Computed values

Calculations on Pd2AuAl3 (P4/mmm) with r2SCAN meta-GGA yield a distance between the nearest palladium and aluminum atoms of 2.63 Å and a distance between the nearest gold and aluminum atoms of 2.75 Å.
With r2SCAN meta-GGA, we obtain for Zr3Zn2Al (P4/mmm) a distance between the nearest zirconium and zinc atoms of 2.90 Å and a distance between the nearest zirconium and aluminum atoms of 2.97 Å.
Calculations on Li2PdP4O12 (P-1) with r2SCAN meta-GGA yield a distance between the nearest phosphorus and oxygen atoms of 1.46 Å, a distance between the nearest lithium and oxygen atoms of 1.94 Å and a distance between the nearest palladium and oxygen atoms of 2.01 Å.
Calculations on C6H6AgNO4 (P21/c) with r2SCAN+rVV10 yield a distance between the nearest oxygen and hydrogen atoms of 0.97 Å, a distance between the nearest carbon and hydrogen atoms of 1.08 Å, a distance between the nearest carbon and oxygen atoms of 1.26 Å, a distance between the nearest oxygen and nitrogen atoms of 1.31 Å, a shortest C–C bond length of 1.37 Å and a distance between the nearest silver and oxygen atoms of 2.19 Å.